Compound	Case	Theory	Remark	Closest S···H contact, S of the molecule to H of the surface [Å]	Bader net charge of the adsorbate [e]
β-Si3N4(0001) surface terminated with 6.0 Si-H and 6.0 NH groups per nm²	butanethiol adsorbed, 1.50 nm² cell	r2SCAN+rVV10	-	2.64	0.01
a-SiO2 with an OH site density of 4.1 sites/nm²	butanethiol adsorbed, 1.45 nm² cell	r2SCAN+rVV10	one patch of a glass that a learned potential made; the slab has a lower form	2.17	0.09